Computed values

Hg4CdTeS4 (space group I-4)
functional: r2SCAN+rVV10
mass density: 7.18 g/cm3
energy above the convex hull of competing phases: 39 meV/atom
cohesive energy: 2.21 eV atom⁻¹

Na4RuH6 (space group P4/mnc)
functional: r2SCAN+rVV10
mass density: 2.31 g/cm3
energy above the convex hull of competing phases: 19 meV/atom
cohesive energy: 2.62 eV atom⁻¹

NiFe4Te4 (space group Pmm2)
functional: r²SCAN
mass density: 6.73 g/cm3
cohesive energy: 3.68 eV atom⁻¹
density of states at the Fermi level: 0.327 per eV per atom

IrPt20Cu7Au4 (space group P4/mmm)
functional: r²SCAN
mass density: 18.71 g/cm3
energy above the convex hull of competing phases: 56 meV/atom
cohesive energy: 5.12 eV atom⁻¹
density of states at the Fermi level: 0.95 per eV per atom

CsRbIn2Sb2Te2 (space group P21/c)
functional: r2SCAN+rVV10
mass density: 4.76 g/cm3
cohesive energy: 2.84 eV atom⁻¹

CuMnS2 (space group Pna21)
functional: r²SCAN
mass density: 3.99 g/cm3
energy above the convex hull of competing phases: 25 meV/atom
cohesive energy: 3.94 eV atom⁻¹
density of states at the Fermi level: 0.40 per eV per atom

Ti5V2B6C3 (space group Cmmm)
functional: r²SCAN
mass density: 4.92 g/cm3
energy above the convex hull of competing phases: 39 meV/atom
cohesive energy: 6.77 eV atom⁻¹
density of states at the Fermi level: 0.30 per eV per atom

Sr7LaIr4Ta4O24 (space group P1)
functional: r²SCAN
mass density: 8.57 g/cm3
energy above the convex hull of competing phases: 75 meV/atom
cohesive energy: 6.30 eV atom⁻¹
density of states at the Fermi level: 0.17 per eV per atom

CoGaSn (space group F-43m)
functional: r²SCAN
mass density: 8.09 g/cm3
energy above the convex hull of competing phases: 127 meV/atom
cohesive energy: 3.61 eV atom⁻¹
density of states at the Fermi level: 0.64 per eV per atom

CsLaRh4Si4 (space group P4/mmm)
functional: r²SCAN
mass density: 6.26 g/cm3
energy above the convex hull of competing phases: 60 meV/atom
cohesive energy: 5.35 eV atom⁻¹
density of states at the Fermi level: 0.52 per eV per atom

TlGa(SO4)2F2 (space group P21/c)
functional: r2SCAN+rVV10
mass density: 4.73 g/cm3
energy above the convex hull of competing phases: 4 meV/atom
cohesive energy: 4.25 eV atom⁻¹

Mg7V8O15 (space group Immm)
functional: r²SCAN
mass density: 4.70 g/cm3
energy above the convex hull of competing phases: 34 meV/atom
cohesive energy: 5.63 eV atom⁻¹